DFT results

Formula & System & Functional & Remark & Thermodynamic transition level ε(+1/0) relative to the valence band maximum of amorphous In2O3 [eV] \\
\hline
Mg_In near the a-HfO2/a-In2O3 interface & 3.0 Å deep in a-In2O3, measured from interface 1 & HISS & one site in one model; a metastable level in HSE06; the glass itself may hold the carrier; includes a wider rearrangement of the stack; the same calculation in HSE06 missed its lab check & 2.44 \\